Simulation summary

With r2SCAN+rVV10, we obtain for the reaction LaCp3 → C15H14La* + H* (by C-H scission, with the H going to the surface's N; LaCp3 = tris(cyclopentadienyl)lanthanum) on bare TiN(100) (1.16 nm² cell) a length of the new H-N bond in the product of 1.05 Å.
Calculations on hydridodimethylaluminium adsorbed on a full inhibitor layer of (dimethylamino)trimethylsilane (bound by SiMe3(NMe2) + H* → SiC3H9* + C2H7N; 2.8 per nm²), less one molecule per cell, on amorphous SiO2 with 4.1 OH per nm² (1.45 nm² cell, gas at 10 Pa) with transition-state theory on rev-vdW-DF2//r2SCAN+rVV10 (remark: not checked against measurements; one patch of a glass that a learned potential made; the slab has a lower form; with estimated vibrations) yield a log10 θ_mol,eq (fractional, non-reactive) at 250 °C of -7.0.
With r2SCAN+rVV10, we obtain for the reaction SiH(NMe2)3 → SiH(NMe2)2* + NMe2* (SiH(NMe2)3 = tris(dimethylamino)silane) at a full inhibitor layer of (dimethylamino)trimethylsilane (bound by SiMe3(NMe2) → SiC5H14N* + ½ H2; 2.0 per nm²) on clean W(110) surface (1.48 nm² cell) (remark: not checked against measurements; other bonds change too; the inhibitors move aside, over an unknown barrier; the top may be a constrained point on the way into the layer) a ΔE‡ relative to the separated reactants of 0.76 eV.
Calculations on the reaction Co(CO)3(NO) → Co(CO)3* + NO* at a full inhibitor layer of butanethiol (bound by BuSH → C4H9S* + ½ H2; 6.1 per nm²), less one molecule per cell, on clean Cu(111) surface (1.48 nm² cell, gas at 10 Pa) with transition-state theory on r2SCAN+rVV10 (remark: not checked against measurements; a higher saddle may lie on the way; no saddle was found; the product can fall back, so it assumes a further step that takes 1 s; the products lie above the transition state; with estimated vibrations) yield a base-10 logarithm of the per-site net rate in s⁻¹ at 150 °C, assuming no competing reactions of -22.9, a base-10 logarithm of the per-site net rate in s⁻¹ at 250 °C, assuming no competing reactions of -21.0 and a base-10 logarithm of the per-site net rate in s⁻¹ at 350 °C, assuming no competing reactions of -19.7.
Calculations on the reaction ZnEt2 → C4H9Zn* + H* (by C-H scission; ZnEt2 = diethylzinc) at a full inhibitor layer of butanethiol (bound by BuSH → C4H9S* + ½ H2; 5.9 per nm²), less one molecule per cell, on clean Mo(110) surface (1.54 nm² cell) with r2SCAN+rVV10 (remark: other bonds change too) yield a C–H distance between the reacting atoms in the transition state of 1.34 Å, a H–Mo distance between the reacting atoms in the transition state of 2.09 Å and a C–Mo distance between the reacting atoms in the transition state of 2.23 Å.
With r2SCAN+rVV10, we obtain for the reaction O-[C3H9Si]* + MoO2Cl2 → O-MoOCl2(O[C3H9Si])* at a full inhibitor layer of (dimethylamino)trimethylsilane (bound by SiMe3(NMe2) + H* → SiC3H9* + C2H7N; 3.3 per nm²) on Si0.5Ge0.5(100), with OH on each dimer's Si and H on its Ge, on alternate sides of the row (1.22 nm² cell) (remark: not checked against measurements; one random arrangement of the alloy) a reaction energy before product desorption, relative to the separated reactants of 0.69 eV.
With transition-state theory on HSE06-D3(BJ)//r2SCAN+rVV10, we obtain for the reaction [C6H12BO2]* + Ru(tmm)(CO)3 → [C6H12BO2]Ru(tmm)(CO)2* + CO (Ru(tmm)(CO)3 = tricarbonyl(trimethylenemethane)ruthenium) at a full inhibitor layer of pinacolborane (bound by HBpin + H* → BC6H12O2* + H2; 1.7 per nm²) on a-Si3N4 with 4.3 NH2/nm² and 4.3 NH/nm² (1.16 nm² cell, gas at 10 Pa) (remark: not checked against measurements; its edge-sharing tetrahedra may be unusually reactive; one patch of a glass that a learned potential made; the slab has a lower form; with estimated vibrations) a base-10 logarithm of the per-site net rate in s⁻¹ at 150 °C, assuming no competing reactions of -21.0, a base-10 logarithm of the per-site net rate in s⁻¹ at 250 °C, assuming no competing reactions of -17.0 and a base-10 logarithm of the per-site net rate in s⁻¹ at 350 °C, assuming no competing reactions of -14.3.
With transition-state theory on rev-vdW-DF2//r2SCAN+rVV10, we obtain for the reaction Cu(hfac)2 → Cu(hfac)* + hfac* (Cu(hfac)2 = bis(hexafluoroacetylacetonato)copper) at a full inhibitor layer of aniline (bound by aniline → C6H6N* + ½ H2; 1.9 per nm²) on clean Ru(0001) surface (1.57 nm² cell, gas at 10 Pa) (remark: not checked against measurements; from a constrained structure, not a true saddle; with estimated vibrations) a common logarithm of the rate coefficient for the reverse process (per second) at 250 °C of 6.2 and a log10 of the reactive sticking coefficient at 250 °C of 0.0.